First-principles data

[r2SCAN+U+rVV10] CsBiCrCl6 [C2]: calculated bandgap energy = 1.7 eV
[r2SCAN+rVV10] Na3MgIn3Cl8 [R-3m]: ΔE_f = -1.7 eV per atom
[r²SCAN] YCrS3 [Pnma]: stiffness matrix element C44 = 32.3 GPa, stiffness matrix element C55 = 63.8 GPa, stiffness matrix element C66 = 57.6 GPa
[r2SCAN+rVV10] Na2LiSb [P63/mmc]: bulk elastic modulus = 25 GPa